Simulation summary

Q: What does AM05 give for rhombohedral Y4Zn2Al in No. 166?
A: The DOS within ~0.2 eV of EF is 1.159 states/eV per atom.

Q: What does GGA-PBEsol give for orthorhombic ordered RbKMgSn0.5Si0.5 in No. 38 (at the lattice parameters of Rb2K2Cd2SnSi) (remark: doubtful: the gap is so narrow that the bands may be inverted)?
A: The electron effective mass is 0.12 mₑ.

Task: estimate the mBEEF result for cubic Cu3In in No. 225.
Answer: E_f 0.00 eV atom⁻¹

Q: What does HSE give for orthorhombic MgHg2Zn3S6 in No. 25 (at 2 gigapascals)?
A: The mean atomic volume is 21.7 Å³ per atom.

Task: estimate the MACE-MPA-0 (machine-learned potential) result for hexagonal Y6PdIn2 in No. 189 (sheared by +1.2% between the [1-100] and [11-20] axes).
Answer: strain energy Es 0.237 meV atom⁻¹ and shearing stress 0.224 GPa

Task: estimate the MACE-MPA-0 (machine-learned potential) result for rhombohedral Ga4NAs2Sb in No. 160.
Answer: elastic stiffness c11 55.86 GPa, elastic stiffness c12 76.05 GPa, elastic stiffness c13 43.29 GPa, elastic stiffness c33 129.5 GPa and elastic stiffness c44 22.39 GPa

Q: What does MS-PBEl give for L10 PtMn (biaxial ε∥ = +3%, (100) plane)?
A: The max. atomic spin moment ms is 3.890 μ_B.
As measured, unstrained PtMn (tetragonal, P4/mmm) has an ordered moment of 4.3 μB (for Mn, 290 K).

Task: estimate the r²SCAN result for tetragonal Zr2FeGaC in No. 123 (remark: not the ground state).
Answer: DOS within ~0.2 eV of EF 0.387 states/eV per atom, electron spin polarization in an energy window around EF 12.48 % and max. atomic spin moment ms 2.392 μ_B

Task: estimate the Tersoff (force field) result for monoclinic Si7C in No. 6 (biaxial ε∥ = +2%, (100) plane).
Answer: strain energy Es 10.37 meV atom⁻¹ and mean in-plane stress σ∥ (positive = tensile) 4.758 GPa

Task: estimate the vdW-DF3-opt2 result for tetragonal MgSnO2 in No. 107.
Answer: mean atomic volume 17.2 Å³ per atom

Task: estimate the rMS-RPBEl result for La6In2SnGe in F222.
Answer: DOS within ~0.2 eV of EF 0.844 states/eV per atom

Q: What does MACE-MPA-0 (machine-learned potential) give for rhombohedral Sc4PtNi2Sn in No. 166?
A: The E_f is -0.68 eV atom⁻¹.